Task: estimate the r2SCAN result for Sc₄Sb₃ (scandium antimonide) in I-43d.
Answer: ρ 5.47 g/cc, energy relative to the most stable decomposition products 16 meV per atom, cohesive energy (E_coh) 4.41 eV atom⁻¹ and electronic density of states at the Fermi level N(E_F) 0.34 per eV per atom

Task: estimate the r2SCAN result for Sc₂In₄O₉ (scandium indium oxide) in P-3c1.
Answer: ρ 6.18 g/cc, energy relative to the most stable decomposition products 41 meV per atom and cohesive energy (E_coh) 5.34 eV atom⁻¹